First-principles data

r2SCAN with HSE06 band edges gives Ni on Sc's site in Sc2O2S (space group P63/mmc) (in the growth that favours it most) a formation energy for E$_F$ in the middle of the band gap of 1.73 eV.
hybrid DFT (HSE06) predicts that a Mn$_3$Zn$_3$O$_8$(1 1 -1) slab (space group C2/m, No. 12) (outermost layer Mn$_2$O$_4$, subsurface Zn, from the bulk band edges) has a valence band maximum below the vacuum level of 6.98 eV.
hybrid DFT (HSE06) gives a (1 1 0)-oriented surface of cassiterite (SnO$_2$) (outermost layer O, subsurface Sn$_2$O$_2$, from the bulk band edges) a valence band maximum below the vacuum level of 9.20 eV. Experiment gives SnO2 (P42/mnm) an ionisation energy of 7.9 eV.
DFT (r2SCAN) predicts that dilute-limit S incorporation in ErP (space group Fm-3m, No. 225) (remark: it replaces P) has a heat of solution ΔH$_{sol}$ at the solubility limit of -0.23 eV and a change in volume on solute incorporation of -2.9 Å³ per solute atom.
r2SCAN+rVV10 predicts that VMnSe$_4$ (space group P2/m, No. 10) has a layer exfoliation energy of 22.4 meV/Å^2, an energy cost per atom of exfoliating a layer of 80 meV atom⁻¹, an E$_{exf}$ (lower-energy stacking) of 22.9 meV/Å^2, a Fermi-level DOS of the isolated layer of 0.23 per eV per atom and a monolayer work function of 5.57 eV.
DFT (r2SCAN) gives the Pd₂SrBaP₂(10-10) surface (space group #164) (terminated by P (out of PdP), with Pd (out of PdP) and BaSr beneath) a mean tensile surface stress (τ$_{11}$ + τ$_{22}$)/2 of 0.1 N/m.
hybrid DFT (HSE06) predicts that Mn$_{\mathrm{Mg}}$ in double perovskite TiMgLa$_2$O$_6$ has a (+1/+2) defect level above the top of the valence band of 2.20 eV, a (+1/+2) defect level below the bottom of the conduction band of 2.74 eV, a (0/+1) defect level above the top of the valence band of 2.74 eV and a (0/+1) defect level below the bottom of the conduction band of 2.20 eV.
r2SCAN with HSE06 band edges gives Li$_{\mathrm{Ca}}$ in CaGe$_2$O$_5$ (space group P-1, No. 2) (remark: further charges may be stable) a ZPL of the conduction-band-to-defect transition (initial charge state 0) of 3.21 eV, a Franck–Condon relaxation energy on electron trapping by the 0 charge state of 1.21 eV, a mean energy of the phonons coupled to electron capture by a center of charge 0 of 61 meV, a HR factor S, lower limit (e⁻ capture, charge state 0) of 19.6, a classical nonradiative multiphonon (NMP) barrier for electron capture in charge state 0 of 0.83 eV and a luminescence peak if a centre of charge 0 captures an electron radiatively of 2.00 eV.
r2SCAN+U predicts that the (0001) surface of BaNi2V2O8 (space group R-3) (ending in half a plane of Ba over O, from the bulk band edges) has an EA of 2.09 eV.
DFT (r2SCAN) predicts that a (0 0 1)-oriented surface of α-C2SH (Ca$_2$SiO$_5$H$_2$) (outermost layer Ca, subsurface O, from the bulk band edges) has an EA of 0.66 eV.
r2SCAN+rVV10 predicts that a CuC$_2$N$_3$(1 1 0) slab (space group Cmcm, No. 63) (outermost layer N, subsurface 2 C) has an out-of-plane displacement of outer nitrogen atoms (positive away from the slab centre) of 0.05 Å.
hybrid DFT (HSE06) predicts that N$_{\mathrm{Se}}$ in Al$_3$CuP$_2$Se$_2$ (space group P-4m2, No. 115) (remark: further charges may be stable) has a (-1/0) defect level above the top of the valence band of 0.58 eV and a (-1/0) defect level below the bottom of the conduction band of 1.33 eV.
DFT (r2SCAN) predicts that a Nb$_2$TaC$_3$(0 0 1) slab (space group C2/m, No. 12) (outermost layer half a plane of Nb, subsurface 3 C) has a γ$_{surf}$ of 3.47 J/m2.
r2SCAN with HSE06 band edges predicts that C on N's site in BeAl2SiN4 (space group I-42m) has a ZPL of the conduction-band-to-defect transition (initial charge state 0) of 2.42 eV, a Franck–Condon relaxation energy on electron trapping by the 0 charge state of 0.73 eV, a mean energy of the phonons coupled to electron capture by a center of charge 0 of 89 meV, a HR factor S, lower limit (e⁻ capture, charge state 0) of 8.2, a classical nonradiative multiphonon (NMP) barrier for electron capture in charge state 0 of 0.98 eV and a luminescence peak if a centre of charge 0 captures an electron radiatively of 1.69 eV.
hybrid DFT (HSE06) gives a Nd$_2$(C$_2$O$_4$)$_3$·6H$_2$O(0 1 -1) slab (space group P-1, No. 2) (outermost layer half a plane of C$_2$H$_4$, subsurface O, from the bulk band edges) (remark: 4f levels left out) an EA of 1.82 eV.
DFT (r2SCAN) gives AgAsS (space group Pnma, No. 62) a shortest As–S bond length of 2.22 Å and a shortest Ag–S bond length of 2.53 Å.